Calculated properties

compound; symmetry; system; functional; remark; result
the aqueous cleavage of the Zn-Te bond of Zn(OH)(H2O)2-TeH (a cluster model of ZnTe) by OH⁻; -; 3 further explicit waters, etchant at 1 mol/L, hydrolysis; LC-ωPBE-D3(BJ)/SMD//B3LYP-D4; "this method missed its lab check; the change with temperature is unreliable; the metal has fewer neighbors than in many solids, so may react far more easily than its film; the metal may hold too few waters; ωB97M-V's barriers on metals are below measured ones"; log10(k_Eyring/s⁻¹) per bond at 80 °C with 1 mol/L etchant 6.6
initially bare ZrN(100), after adsorbing 19.1 O per nm²; -; 0.84 nm² cell; r2SCAN+rVV10; "a rebuilt layer, which a real surface needn't reach; the slab may be too thin"; "work function (WF) 4.88 eV; change in work function from the unmodified surface 2.59 eV"
oxygen vacancy (V_O) in amorphous indium gallium zinc oxide with In:Ga:Zn = 3:2:1; -; 32 sampled sites that can trap electrons, Fermi level at the conduction band minimum; DD-PBE0; "a learned potential made the glass; not checked against measurements"; "site fraction with stable q = 0 59 %; site fraction with stable q = +2 41 %"
amorphous Ga-Zn oxide (Ga:Zn = 1:1); -; "Zn atom (bonded to 4 O; 2.78 Å from the defect) at an O vacancy (charge 0; the missing O was bonded to 2 Ga and 1 Zn; nearest metals Ga at 1.2 Å, Ga at 1.6 Å, Zn at 2.1 Å, Zn at 2.8 Å and Ga at 3.2 Å)"; r2SCAN meta-GGA; "such values missed their lab check; a learned potential made the glass; the sign means little, as η is near 1"; "⁶⁷Zn C_Q 17.1 MHz; asymmetry parameter of the nuclear quadrupole interaction 0.90"
sinoite (Si2N2O); -; Al-B pair (Al_Si–B_Si), in its lowest form at each charge; r2SCAN meta-GGA; not checked against measurements; "relaxation volume of the defect with charge +1, electron chemical potential at the VBM -4.4 Å3; Ω_rel for q = +1 with EF at the conduction-band minimum 6.2 Å3"
P-for-Ru substitution in amorphous Ru72B28; -; mean over sites; PBEsol on r2SCAN geometries; "not checked against measurements; a learned potential made the glass; some hops end in hardly any well; only 2 sites gave a value; sites were chosen for an easy hop of the host's atom"; vacancy-mediated migration barrier into an adjacent Ru vacancy 0.88 eV
4H-SiC; P63mc; Cl on C's site next to Ga on Si's site, 4H polytype, charge 0, Cs symmetry, atom: the defect's Cl, with 3 Si and 1 Ga as neighbours; r2SCAN meta-GGA; -; "single-atom spring constant k_max along the stiffest direction with all other atoms clamped 12.6 eV/Å²; on-site IFC (intermediate axis, other atoms fixed) 11.9 eV/Å²; smallest eigenvalue of the on-site force-constant matrix with all other atoms held fixed 9.04 eV/Å²"
Ge(100)-(2×1) bearing one H and one SH per dimer, with the SH groups lined up along one side of the row; -; etch step (*Ge)2(*GeH)Ge(SH) + H2O(g) + H2O(g) → (*Ge)2(*GeH)Ge(OH) + H2O(g) + H2S(g) (H2O replacing SH, with a second H2O as the proton's relay), at a site where one Ge atom starts bonded to S at 2.26, Ge at 2.45, Ge at 2.46, Ge at 2.50 Å, 1.28 nm² cell; transition-state theory on ωB97M-V//r2SCAN+rVV10 with a CCSD(T) cluster correction; r2SCAN+rVV10 missed its lab check on barriers; "log10 k (k in s⁻¹) at 25 °C, starting from the adsorbed state -13.5; log10 k (k in s⁻¹) at 250 °C, starting from the adsorbed state -2.8; log10 k (k in s⁻¹) at 600 °C, starting from the adsorbed state 2.8"
Ni2Al3; P-3m1; vacancy-assisted Ag migration, on Ni's site, paired with a vacancy of Ni; optB86b-vdW on r2SCAN geometries; "not checked against measurements; the whole cell distorts, so it may depend on the cell's size; an upper bound; activation energies built on it missed their lab check"; "migration energy along [001] 2.63 eV; Em (3D), upper bound 2.75 eV; energy of the highest solute–vacancy exchange transition state above the lowest-energy solute–vacancy pair 2.08 eV"
initially bare α-MoO3(010) slab carrying 7.0 adsorbed HF per nm²; -; 1.29 nm² cell; r2SCAN+rVV10; "a rebuilt layer, which a real surface needn't reach; the slab may be too thin"; "Bader charge state (average net charge) of newly added H attached to 1 O 0.66 e; average H–O distance for added H with 1 bonded O neighbours 0.990 Å"
beta-Si3N4; -; C-Mg pair (C_Si–Mg_Si), in its lowest form at each charge; HSE06 hybrid DFT; not checked against measurements; "lowest principal elastic dipole moment at charge 0 (positive sign: defect expands the lattice) -10.9 eV; second-largest principal component of the elastic dipole tensor for charge state 0 (positive if the defect expands the lattice) -1.4 eV; largest principal value of the elastic dipole tensor in charge state 0 (positive for lattice expansion) 20.8 eV"
prereactive complex in the gas-phase abstraction reaction of MoBr4 with SiCl3 forming MoBr3 and SiBrCl3; -; quartet; r2SCAN-D4//ωB97X-D3(BJ); not checked against measurements; enthalpy relative to the separated reactants at 298 K -41.5 kJ/mol